Al (Fm-3m), (111) cleavage with N occupying interstitial sites on the fracture plane, N areal density 3.63 nm⁻², i.e. 1 per 4 in-plane primitive cells, uncharged cell, interlayer spacing 2.30 Å at the cut by PBEsol on rescaled r²SCAN geometries (remark: not checked against measurements) -> segregation energy per N atom from the bulk to the relaxed fracture surface (negative for an embrittler) -0.33 eV, relative change in relaxed cleavage energy compared with the pristine crystal -9.6 %, relaxed W_sep (total for the two surfaces) 1.766 J/m²